{"compound": "Ca4RhAg3", "space_group": "R-3m", "system": "Fe on the Rh site (Fe_Rh), 1/4 substitution", "method": "DFT (r2SCAN)", "remark": "doubtful", "net spin magnetic moment per cell [μB]": 2.732}